Ir growth on Ir(111) by thermal ALD, half-cycle A: IrCl(CO)₃, half-cycle B: N₂O, doses: 10 Pa for 2 s then 100 Pa for 10 s, with 5 s purges by a mean-field microkinetic model on r2SCAN+rVV10//rev-vdW-DF2 (worse than guessing on published processes) (remark: this model missed its lab check; the model has no sink for the precursor's carbon, so any that stays limits growth; no growth of Ir, with solid IrO2 favoured; that may be false, as this functional puts deposition too far uphill; a gap in growth may be false, as a full layer can jam in the model) -> net Ir loading per cycle at T = 300 °C 0.00 atoms/nm²